First-principles data

r2SCAN ΔSCF on r2SCAN+rVV10 geometries predicts that an Al atom (in AlCl3; bonded to 3 Cl, and to 2 Si and 2 Ti of the surface) of reacted AlCl3 (inserted into a surface bond) on clean C54-TiSi$_{2}$(001) slab (at a coverage of 0.64/nm²) (remark: not checked against measurements; the thin slab distorts; the surface is metastable, as it has a lower form; other products may be lower) has an Al 2p3/2 BE shift from Al with 3 bonded Cl neighbors in AlCl$_{3}$ vapor (WF of the adsorbate-free surface added) of -4.40 eV, an initial-state contribution to ΔCEBE(Al 2p3/2) w.r.t. Al bonded to 3 Cl in an isolated AlCl$_{3}$ molecule, with the work function φ of the adsorbate-free slab added of -1.01 eV and a core-hole relaxation component of the aluminum 2p3/2 binding energy shift relative to Al bonded to 3 Cl in an isolated AlCl$_{3}$ molecule, vacuum-aligned by adding the work function of the adsorbate-free slab of -3.39 eV. HSE06 ΔSCF on r2SCAN geometries predicts that a Zn atom (with a share of the trapped electrons; neighbours O at 1.93, 1.97 and 2.10 Å; nearest metal Zn at 2.44 Å; 2.42 Å from the defect) at interstitial H (charge -1; as a hydroxyl; nearest metals Ga at 2.4 Å, Zn at 2.4 Å, Zn at 2.7 Å, Zn at 3.1 Å and Zn at 3.2 Å) in amorphous Ga-Zn oxide (Ga:Zn = 1:1) (remark: not checked against measurements; a learned potential made the glass; metals trap two of the electrons, and in HSE06 such forms are almost never as stable as charge +1; includes a lasting rearrangement of the glass; without the cell's charged background, about 0.2 eV higher per unit of positive charge) has a ΔE$_{B}$(Zn 2p) with respect to the pristine-film Zn average of 0.33 eV. PBEsol predicts that Cu2 cluster adsorbed on graphene (most favorable adsorption geometry found, cluster unreacted with the surface) (remark: the same calculation in r2SCAN+rVV10 missed its lab check) has an energy per atom to break the cluster up completely into isolated adatoms on the surface of 1.13 eV, an energy required to detach a single atom from the cluster onto the bare surface as an isolated adatom of 2.27 eV, a formation energy per atom with respect to bulk metal of 2.39 eV and a per-atom atomization energy of the supported cluster, to free atoms and the bare surface of 1.68 eV. PBEsol gives BaSnO$_{3}$ crystallized in a perovskite lattice ((001)-oriented film under 0% biaxial strain, space group I4/mcm, pseudocubic setting with a ≤ b) (remark: not checked against measurements; its symmetry isn't settled) a unit-cell edge length a of 4.122 angstrom, a lattice parameter b of 4.122 angstrom, a unit-cell edge length c of 4.120 angstrom, a unit-cell volume per formula unit (V/Z) of 70.02 Å³ and a mean metal–anion–metal bridging angle between octahedra of 175.8 °. r²SCAN predicts that an O atom (bonded to 1 In, 1 Ga and 1 Zn; 2.62 Å from the defect) at interstitial H (charge -1; as a hydroxyl; nearest metals In at 2.5 Å, In at 2.6 Å, In at 2.8 Å, Zn at 2.8 Å and Ga at 3.0 Å) in amorphous In-Ga-Zn-O (In:Ga:Zn = 1:1:2) (remark: such values missed their lab check; a learned potential made the glass; metals trap two of the electrons, and in HSE06 such forms are almost never as stable as charge +1; includes a lasting rearrangement of the glass) has a ¹⁷O quadrupolar coupling constant C_Q of 5.74 MHz and an EFG tensor asymmetry of 0.23. r2SCAN+rVV10 gives a single Co adatom on Cu(110) an energy change for site exchange with a surface atom of -0.045 eV. transition-state theory on HSE06-D3(BJ)//r2SCAN+rVV10 gives the reaction [C4H9O3P]H* + Hf(OtBu)4 → [C4H9O3P]Hf(OtBu)3* + tBuOH (Hf(OtBu)4 = tetrakis(tert-butoxo)hafnium) at a full inhibitor layer of butylphosphonic acid (bound by BuPO3H2 + OH* → PC4H10O3* + H2O; 3.4 per nm²) on a-SiO$_{2}$ slab with 4.1 surface OH per nm² (at a gas pressure of 10 Pa, in a 1.45 nm² simulation cell) (remark: not checked against measurements; a chelated product may be lower; from a constrained structure, not a true saddle; one patch of a glass that a learned potential made; the slab has a lower form; the top may be a constrained point on the way into the layer; with estimated vibrations) a log10 of the back-reaction rate constant in s⁻¹ at 250 °C of 11.9. scalar-relativistic MP2 gives an isolated pair of neutral Kr and Ta atoms (lowest electronic state found, relative to the separate atoms) (remark: not checked against measurements; lacks spin-orbit coupling, which matters here) an interaction energy at a separation of 1.8 Å of 9.101 eV, an interaction energy at a separation of 2 Å of 4.083 eV, an interaction energy at a separation of 2.2 Å of 1.849 eV, an interaction energy at a separation of 2.4 Å of 0.895 eV, an interaction energy at a separation of 2.6 Å of 0.476 eV and an interaction energy at a separation of 2.8 Å of 0.270 eV. r2SCAN+rVV10 predicts that the etch step (*Si)2SiF2 → the surface without it + SiF2(g) (SiF2 leaving; once the site has reacted with 1 HF) on Si(100)-(2×1):H with one H on each dimer atom (in-plane supercell area: 1.18 nm2) has a ZPVE correction to the reaction energy to the isolated products of -0.11 eV. HSE06 predicts that the $\mathrm{Ti_{i}}$ defect in baddeleyite-type hafnia (global-minimum configuration found for each charge state) (remark: the supercell may bias an open shell's anisotropy; not checked against measurements) has a lowest principal value of the force dipole tensor at defect charge q = +3, Fermi level at the top of the valence band (positive when it dilates the crystal) of -1.5 eV, an intermediate principal value of the elastic dipole tensor (positive = expansive) for charge state +3, Fermi level at the VBM of 15.2 eV and a P$_{1}$ in the +3 charge state for E$_{F}$ = E$_{v}$ (elastic dipole principal values ordered P$_{1}$ ≥ P$_{2}$ ≥ P$_{3}$, positive for dilatation of the crystal) of 25.4 eV. detailed balance with unit sticking on r2SCAN+rVV10//rev-vdW-DF2 predicts that AlCl3 adsorbed on the Rh(111) surface (remark: the same calculation in rev-vdW-DF2 missed its lab check on binding energies; some starts fell apart, so it may be short-lived; the slab's lower magnetic state isn't used) has a desorption rate constant at 200 °C, log10(k/s⁻¹) of -9.9, a desorption rate constant at 300 °C, log10(k/s⁻¹) of -5.4 and a desorption rate constant at 400 °C, log10(k/s⁻¹) of -2.2. harmonic transition-state theory on r2SCAN+rVV10//rev-vdW-DF2 gives the reaction Co(tmeda)Cl2* + H* → Co(tmeda)Cl* + HCl* on Co/Si-terminated CoSi(100) (tmeda: tetramethylethylenediamine) (remark: the same calculation in rev-vdW-DF2 missed its lab check on barriers; the energy of spin polarization is rev-vdW-DF2's; the barrier may be far too high, as the path may not begin at the reactant's lowest pose; probably too high; only an estimate, as no saddle converged; the slab's lower magnetic state isn't used) a log10 of the site-normalized forward rate constant in s⁻¹ at unit coverages, 200 °C of -2.9, a log10 of the site-normalized forward rate constant in s⁻¹ at unit coverages, 300 °C of 0.3, a log10 of the site-normalized forward rate constant in s⁻¹ at unit coverages, 400 °C of 2.6 and a log10 of the reverse rate coefficient in s⁻¹ per surface site at 300 °C, for unit coverages of the reacting species of 10.1. r2SCAN+rVV10 gives the reaction RuCp2 → C10H9Ru* + H* (by C-H scission, on the surface's metal atoms; RuCp2 = bis(cyclopentadienyl)ruthenium) at a full inhibitor layer of bis(dimethylamino)dimethylsilane (bound by SiMe2(NMe2)2 → SiC4H12N* + C2H6N*; 1.1 per nm²), less one molecule per cell, on TiN(100) (clean surface) (1.78 nm² periodic slab model) (remark: not checked against measurements; other bonds change too) an energy change of reaction from isolated reactants to adsorbed products of -0.16 eV. ωB97M-V//r2SCAN+rVV10 gives the reaction Hf(py)* + pyridine(g) → Hf(py)2* (py = pyridine) at a top Hf atom (originally bonded to already come out onto the surface, 6.3 Å from its site, and has 6 F) on fluorinated monoclinic HfO2(-111), with 18.3 F per nm² (in a rebuilt form of the surface, 1.31 nm² cell) (remark: not checked against measurements; crowded by its periodic images; the surface has many rebuilt forms, and lower ones may exist; the surface is metastable, as it has a lower form) a ligand uptake energy (negative = exothermic) of -1.81 eV. HSE06 on r2SCAN geometries gives an H atom (no metal; nearest O at 2.91 and 3.33 Å; H at 0.747 Å) at an O vacancy holding two H (charge +1; as H2; the missing O was bonded to 1 Ga and 2 Zn; nearest metals Ga at 1.8 Å, Zn at 2.6 Å, Zn at 2.8 Å, In at 3.1 Å and Ga at 3.7 Å) in low-density non-crystalline InGaZnO$_{4}$ (mass density 4.75 g/cm³) (remark: not checked against measurements; a learned potential made the glass; the structure isn't a minimum in HSE06; this form is never the stable one in HSE06) a Fermi contact term of the ¹H hyperfine interaction of 2.6 MHz, a smallest-magnitude eigenvalue of the ¹H hyperfine matrix of 1.0 MHz, an A$_{mid}$(¹H) (hyperfine principal value of intermediate magnitude) of 1.5 MHz and a largest-magnitude principal value of the ¹H hyperfine tensor of 5.3 MHz. ωB97X-D3(BJ) gives gaseous HfH3(SH) (name: trihydrido(sulfanyl)hafnium) a center–ligand internuclear distance R(Hf–H) of 1.849 angstrom, an interatomic distance d(Hf-S) of 2.404 angstrom, a smallest H–Hf–H valence angle of 109 °, a largest H–Hf–H bond angle of 110 °, a minimum H-Hf-S angle of 108 ° and a largest H–Hf–S bond angle of 110 °. r²SCAN gives R3m InGaZnO$_{4}$ with Al substituted for 4% of the In atoms (4.9×10²⁰ cm⁻³) (periodically doped crystal with unmixed Ga and Zn layers, dopants neutral, r2SCAN cell kept as before doping) (remark: not checked against measurements) a mean normal strain (ε$_{xx}$ + ε$_{yy}$ + ε$_{zz}$)/3 on freeing the cell of -0.184 %, a fractional change in the c lattice constant if the supercell were relaxed of -0.052 %, a basal-plane strain upon cell relaxation of -0.250 %, a linear lattice strain per unit dopant concentration of -3.75 Å³ and a calculated E$_{g}$(strained) − E$_{g}$(unstrained) for the dopant-induced lattice strain alone of 0.018 eV. B2GP-PLYP-D3(BJ)//ωB97X-D3(BJ) predicts that the gas-phase dissociative ionization e⁻ + GaH(OtBu) → Ga(OtBu) + H⁺ + 2 e⁻ (remark: not checked against measurements) has a thermochemical threshold at 0 K of 14.56 eV. HSE06 on r2SCAN geometries gives F-43m SiGe with [Tl_Si] = 1.5×10²¹ cm⁻³ (6.25% of Si sites) (ordered-alloy model without spin-orbit coupling, periodic arrangement of neutral dopant atoms, undoped bulk r2SCAN cell dimensions) (remark: not checked against measurements) an unfolded spectral weight at the Fermi wave vector k$_{F}$ of 62 %, a proportion of the band's wavefunction weight on Tl sites at E = E$_{F}$ of 10 % and a band weight on replaced host atom (undoped, at FS) of 2.5 %. LDA predicts that polar o-ZrO$_{2}$ co-doped on the cation sublattice with In (3.12%) and Nb (3.12%) (mechanically free, single SQS configuration Zr$_{30}$InNbO$_{64}$, uniform polarization flip, spacer layers turn polar and polar layers turn into spacers) (remark: not checked against measurements) has an energy difference between the reversed and initial states at fixed dopant positions of -0.3 meV per formula unit and a P$_{s}$ along c (ΔP/2) of 56.4 μC cm⁻². r2SCAN+rVV10 gives the reaction Si-N + HF → Si-F + H-N of one molecule with one Si-N bond in hydrogenated amorphous silicon nitride (SiN:H) with 20% H (modelled as Si44N62H26) (at one 1.76 Å bond picked as typical, with the attacked Si bonded to 4 N, and the leaving N to 1 H and 2 Si at angles of 103° and 121° to the bond, in the product) (remark: the glass is a bond-switching model; the attacked bond doesn't fully break) a Si–N distance (attacked atom to leaving atom) of 1.91 angstrom, a d(Si–F) between the attacked atom and the F from the molecule of 1.74 angstrom, a F–H distance (F from the molecule, H the transferred atom) of 1.92 angstrom and a distance between the leaving N and the transferred H of 1.02 angstrom. r2SCAN+rVV10 gives a free-standing (112) film of 8 cation layers cut from tetragonal (P42/nmc) ZrO2 (indexed on a 3.6 × 3.6 × 5.2 Å cell, with 3 × (O replaced by NH) on each face per 37 Å² cell) (remark: not checked against measurements) a surface energy γ (mean of both faces, relative to the crystal and free NH3 and H2O at 0 K) of 3.07 J/m², a formation energy relative to bulk monoclinic P21/c and gas-phase NH$_{3}$ and H$_{2}$O at 0 K of 946.6 meV per cation, a bulk energy of the parent phase with respect to monoclinic P21/c bulk of 60.9 meV per cation and a reaction energy relative to the bare film per O replaced by NH, with NH$_{3}$ consumed and H$_{2}$O released (negative if favorable) of 0.868 eV. ωB97M-V//ωB97X-D3(BJ) predicts that gaseous C(OH) (name: hydroxocarbon) (remark: not checked against measurements) has an ionisation energy (vertical) of 8.50 eV and an adiabatic IP of 7.91 eV. r2SCAN-D4//ωB97X-D3(BJ) gives the gas-phase dissociation GaCpCl2 → GaCpCl + Cl (remark: not checked against measurements) a dissociation energy at 0 K of 4.13 eV. r²SCAN gives an In atom (bonded to 6 O; 3.20 Å from the defect) at interstitial H (charge -1; as H on metal; nearest metals In at 2.0 Å, In at 2.0 Å, In at 2.7 Å, In at 3.1 Å and In at 3.2 Å) in amorphous In-Zn oxide (In:Zn = 5:1) (remark: not checked against measurements; a learned potential made the glass; usually not the lowest form at this charge; includes a lasting rearrangement of the glass; without the cell's charged background, about 0.2 eV higher per unit of positive charge; with the core hole its sign may differ) an initial-state In 1s binding energy relative to the average for indium in the defect-free film of -0.32 eV and an initial-state In 1s core-level binding energy shift relative to the same atom in the defect-free structure of -0.08 eV. RPBE on rescaled r2SCAN geometries gives a single H atom inserted into amorphous Ti$_{42}$Si$_{8}$N$_{50}$ (one simulation cell, energetically preferred site, four Ti atoms at 2.06, 2.08, 2.16 and 2.27 Å, ZPE neglected) (remark: not checked against measurements; a learned potential made the glass) an incorporation energy per atom at the most stable site (H$_{2}$ gas reference) of -0.09 eV. rev-vdW-DF2 predicts that Mo(NMe2)4 adsorbed on bare Ru(0001) (0.99 intact molecules per nm²) has a shortest bond from adsorbate Mo to surface Ru of 2.59 angstrom. RPBE//rev-vdW-DF2 predicts that hafnium trichloride (P6$_{3}$/mcm) (remark: has imaginary modes; open d shells are described poorly without a U; only collinear orders in a small cell were searched) has a total magnetic moment per formula unit of 0.13 μB and a maximum local magnetic moment of 0.09 μB. HSE06 ΔSCF predicts that an O atom (bonded to 2 Si at 1.65 Å with an angle of 150°; 3.8 Å from the defect's centre; 0.2 Å into the Si0.75Ge0.25 from the interface) at interstitial H (charge +1; 3.8 Å into the Si0.75Ge0.25 from the interface) in a stack of SiO$_{2}$/Si$_{0.75}$Ge$_{0.25}$(001) stack with the Si$_{0.75}$Ge$_{0.25}$ coherently strained to silicon (remark: atoms' shifts narrowly missed their lab check; one small model of the interface; the alloy is an ordered stand-in; includes this model's interface dipole) has an O 1s binding energy shift relative to the average inside the defect-free amorphous SiO$_{2}$ of -0.78 eV. LAK on r2SCAN geometries gives an O atom (bonded to 2 In and 1 Zn at 1.91 to 2.12 Å) in amorphous In-Ga-Zn-O (In:Ga:Zn = 5:1:6) (sample 1, generated by quenching, no defect introduced) (remark: such values missed their lab check; a learned potential made the glass) a ¹⁷O quadrupolar coupling constant C_Q of 1.91 MHz. HSE06 gives the ($\mathrm{Mg_{Al}}$ + $\mathrm{Va_{Al}}$) complex in alpha-aluminum oxide (charge -1, spin 1/2, about C1 symmetry, nucleus: Al with 6 O at 1.82 to 1.99 Å, 1.92 Å from the atom with the most spin) (remark: the ground state is unsure) a ²⁷Al nuclear quadrupole coupling constant (NQCC) of 3.28 MHz, an asymmetry parameter of the electric-field-gradient (EFG) tensor of 0.53, a site spin magnetisation (Voronoi-cell integration) of -0.006 electrons, a site-projected net spin of s character (PAW sphere) of -0.003 electrons, an atomic p spin population ρ$_{p}$ (PAW sphere) of -0.004 electrons and a d-orbital spin population in the atom's PAW sphere of -0.001 electrons. RPBE//rev-vdW-DF2 gives SiCl(a) → Cl(a) + Si(a) on the NbSi$_{2}$(10$\bar{1}$2) surface terminated by Si an activation energy (E$_{a}$) relative to the adsorbed reactant state of 0.83 eV.